According to HSE06 on r²SCAN+rVV10 geometries, Hf-for-Zr substitution at the (100)-plane 180° ferroelectric domain wall in o-phase (Pca2_1) Hf₀.₅Zr₀.₅O₂ (defect in charge state 0 at (0.5, 0, 0.5) of the nonpolar parent phase's cell, one per 51 Å² of wall, cations ordered in alternate (001) layers, tetragonal pattern conserved, polar layers in registry) (remark: not checked against measurements; the fixed cell favours places midway through a step) has a domain-wall binding energy of the defect (positive = bound) of 0.001 eV.
According to r²SCAN on r²SCAN+rVV10 geometries, Ta in place of Hf paired with N in place of O at the 180° domain wall on (010) in polar orthorhombic (Pca21) HfO2 (opposite sign of tetragonal distortion in the two domains, no polar-layer offset, local Pbca structure, defect of charge 0 at fractional coordinates (0, 0, 0) and (0.25, -0.25, -0.25) of the paraelectric parent, 3-coordinated oxygen site, wall area 53 Å² per defect) (remark: not checked against measurements) has a domain-wall binding energy of the defect (positive = bound) of -0.005 eV and an absolute domain-to-domain energy difference of the defect of 0.435 eV.